{"compound": "NaF(100) grown on CsHgF3(100)", "method": "r2SCAN+rVV10 with HSE06 band edges", "valence offset (film less substrate) [eV]": -1.87, "conduction offset (film less substrate) [eV]": 4.64}